Simulation summary

1. Ag₅SbO₄ [C2/m, No. 12]: r²SCAN color coordinate L* 55, color coordinate a* 0.00, CIELAB yellow-blue coordinate b* -2, CIELAB chroma 2
2. LaYPS [R3m, No. 160]: r²SCAN color coordinate L* 49, color coordinate a* -11, CIELAB yellow-blue coordinate b* -16, CIELAB chroma 19